Computed values

single W adatom on the Cu_0.75In_0.25 top layer of Cu(111) / r2SCAN+rVV10 (remark: functionals disagree on its spin; the added element's arrangement is assumed) / shortest distance to an Cu atom at the transition state of the lowest-barrier hop: 2.33 angstrom / Δz from the clean surface's topmost atom, at the saddle point of the hop with the lowest activation energy: 1.21 angstrom / Bader charge at the saddle point of the lowest-barrier hop: 0.18 e / Hirshfeld spin moment (absolute value) of the diffusing adatom at the top of the lowest hopping barrier: 3.22 μ_B